compound  symmetry  case  theory  remark  result
Y4Pd2Ag  R-3m  In substituting for Pd, 1 in 8  PBEsol  -  substitution energy 0.61 eV
Ni6CoPt  P-6m2, #187  -  WC  doubtful: it includes the strain energy of another functional's geometry  energy of mixing from Ni3Pt and Ni3Co in the P63/mmc structure 13.64 meV/atom
KCuS (001) surface  Pnma, #62  film thickness 12.4 Å  r2SCAN  -  ionization energy 3.85 eV
Ca2ScRh7P3  I-4m2, #119  substitutional La impurity at the Ca site (LaCa), 1 of 4 replaced  HSE06  -  substitution energy -0.99 eV
Hf3Zr3GaBi2  P-62m, #189  -  PET-MAD-S 1.6 (machine-learned potential)  -  elastic constant C44 59.09 GPa; Poisson's ratio (Hill average) 0.286; longitudinal speed of sound in a polycrystal 3.981 km/s; transverse speed of sound in a polycrystal 2.179 km/s; elastic Debye temperature 256.2 K
HfZrAl  P63/mmc  -  HSE06  -  bulk modulus 113 GPa
Sn2Te2Se  R-3m, #166  -  r2SCAN+rVV10  -  formation energy -0.30 eV/atom
Pt3In  P63/mmc, #194  neutral Pt on the In site (PtIn), 24-atom host supercell  r2SCAN  -  mean outward shift of the defect site's first shell of neighbours -0.028 Å; largest shift of a host atom 0.054 Å
Cd3Zn2SeTe4  Imm2  (010) surface, 6.6 Å film  HSE06  -  electron affinity 3.64 eV
TiBi2 (100) surface  Fddd, #70  film thickness 5.7 Å  PBEsol  -  theoretical band gap 0.00 eV
CdCl2  R-3m, #166  freestanding sheet, layer count 2  HSE06@PBE  -  ionization energy 8.91 eV
Pb2CdS2Se  P1, #1  -  HSE06  -  formation energy -0.59 eV/atom
HfPtSe3Te  Cm, #8  freestanding sheet, layer count 2  LDA  -  density of states within about 0.2 eV of the Fermi level 0.180 states/eV per atom
SrCaMgP2  Cmc21, #36  -  PBEsol  without LO-TO splitting  highest zone-center phonon frequency 349 cm-1
InPbClI2  Cmcm, #63  freestanding sheet, layer count 3  LDA  -  mean electron effective mass 0.43 m_e
Ag4Cu (101) surface  P4/mmm, #123  film thickness 8.4 Å  r2SCAN+rVV10  -  surface energy 1.42 J/m2